Relaxed structures from a DFT study of Zn on Zr's site in HfZrO4 (P-1)

They can include metastable forms and reference structures, such as a clean host or a free molecule. Learned potentials proposed many of the starting structures, and made any amorphous part.

A periodic cell (Hf12O48ZnZr11, charge +3, atomic moments summing to 0.9 μB), relaxed in r2SCAN with forces of up to 0.55 eV/Å left:
72
Lattice="-6.0065 5.1987 -5.2178 -6.0416 -5.2094 -5.2139 -3.3502 0.0228 10.493" pbc="T T T"
O -10.955 0.126 -7.892
O -8.487 -0.802 -6.984
Hf -7.392 -2.389 -6.287
Hf -7.337 2.8 -6.346
O -9.115 1.824 -6.074
Zn -9.853 0.098 -5.996
O -10.946 -1.281 -5.245
O -11.431 1.33 -5.11
O -6.276 1.264 -5.143
O -6.298 -3.883 -5.018
O -8.153 -1.685 -4.42
O -8.133 3.437 -4.443
Hf -9.868 -2.779 -4.085
Hf -9.875 2.428 -4.117
Zr -12.09 -0.188 -3.655
Zr -6.97 -0.202 -3.666
O -8.702 0.863 -3.479
O -5.231 3.838 -2.775
O -5.478 -1.668 -2.686
O -10.47 -1.326 -2.663
O -10.969 1.396 -2.489
O -5.804 1.467 -2.505
O -2.516 -0.85 -1.769
O -7.526 4.408 -1.825
O -12.772 -0.837 -1.724
O -7.624 -0.751 -1.724
Zr -14.503 0.23 -1.45
Zr -9.409 0.25 -1.48
Zr -4.221 0.269 -1.49
Hf -6.498 2.838 -0.994
Hf -6.531 -2.271 -0.906
O -8.168 -3.428 -0.782
O -8.231 1.814 -0.804
O -3.068 1.763 -0.804
O -4.914 -1.194 -0.058
O -10.029 -1.247 -0.049
O -10.56 1.282 0.148
O -5.384 1.334 0.147
O -7.236 3.497 0.846
O -12.329 -1.769 0.886
O -7.251 -1.677 0.886
Hf -8.97 -2.806 1.149
Hf -8.965 2.419 1.111
Zr -1.03 -0.27 1.42
Zr -11.15 -0.237 1.569
Zr -6.02 -0.137 1.586
O -13.321 0.645 1.653
O -7.813 -4.317 1.829
O -7.778 0.916 1.82
O -2.612 0.915 1.796
O -9.615 -1.337 2.543
O -4.422 -1.31 2.533
O -9.566 3.872 2.54
O -10.117 1.374 2.725
O -10.11 -3.829 2.802
O -4.905 1.385 2.767
O -6.749 -0.826 3.492
Zr -3.322 0.247 3.745
Zr -8.488 0.266 3.706
Hf -5.546 -2.348 4.134
Hf -5.542 2.854 4.168
O -7.305 -3.398 4.394
O -7.277 1.771 4.417
O -3.999 -1.237 5.136
O -9.146 3.944 5.147
O -9.148 -1.225 5.151
O -4.46 1.311 5.373
O -6.26 -1.789 6.106
Hf -8.047 -2.607 6.158
Hf -7.994 2.344 6.254
Zr -5.112 -0.179 6.783
O -6.933 0.789 7.019

A periodic cell (Hf12O48ZnZr11, charge +4), relaxed in HSE06 with forces of up to 0.14 eV/Å left:
72
Lattice="-6.0065 5.1987 -5.2178 -6.0416 -5.2094 -5.2139 -3.3502 0.0228 10.493" pbc="T T T"
O -10.961 0.118 -7.913
O -8.506 -0.751 -6.92
Hf -7.403 -2.4 -6.272
O -9.08 1.798 -6.172
Zn -9.942 0.08 -5.998
O -10.962 -1.307 -5.246
O -6.279 1.275 -5.152
O -11.347 1.278 -5.123
O -6.3 -3.878 -5.013
O -8.116 3.438 -4.467
O -8.137 -1.712 -4.393
Hf -9.852 -2.806 -4.068
Hf -9.875 2.467 -4.064
Zr -6.978 -0.192 -3.688
Zr -12.104 -0.203 -3.633
O -8.714 0.857 -3.544
O -5.214 3.921 -2.81
O -5.481 -1.627 -2.682
O -10.486 -1.324 -2.667
O -10.957 1.398 -2.483
O -5.791 1.438 -2.51
O -2.549 -0.917 -1.79
O -7.653 -0.743 -1.75
O -7.538 4.384 -1.847
O -12.778 -0.838 -1.736
Zr -9.438 0.234 -1.489
Zr -14.481 0.26 -1.453
Zr -4.224 0.255 -1.496
Hf -6.526 2.801 -1.021
Hf -6.568 -2.24 -0.927
O -8.16 -3.45 -0.765
O -3.069 1.735 -0.795
O -8.258 1.794 -0.82
O -10.033 -1.236 -0.052
O -4.911 -1.219 -0.053
O -5.381 1.31 0.147
O -10.565 1.266 0.155
O -7.221 3.491 0.829
O -12.31 -1.763 0.9
O -7.249 -1.662 0.88
Hf -8.966 2.411 1.105
Hf -8.98 -2.798 1.159
Zr -1.038 -0.27 1.415
Zr -11.169 -0.221 1.573
Zr -6.031 -0.13 1.603
O -13.353 0.629 1.681
O -7.78 -4.295 1.845
O -7.766 0.916 1.832
O -2.604 0.9 1.823
O -4.429 -1.298 2.546
O -9.551 3.898 2.538
O -9.675 -1.314 2.554
O -10.093 1.385 2.719
O -10.089 -3.84 2.808
O -4.893 1.368 2.779
O -6.768 -0.826 3.48
Zr -8.49 0.265 3.702
Zr -3.313 0.244 3.754
Hf -5.552 -2.341 4.146
Hf -10.586 2.881 4.121
Hf -5.543 2.846 4.174
O -7.308 -3.394 4.408
O -7.287 1.762 4.436
O -3.997 -1.229 5.142
O -9.125 3.977 5.137
O -9.155 -1.205 5.155
O -4.45 1.302 5.381
O -6.253 -1.774 6.102
Hf -8.05 -2.594 6.169
Hf -7.977 2.343 6.275
Zr -5.108 -0.179 6.785
O -6.902 0.798 7.05
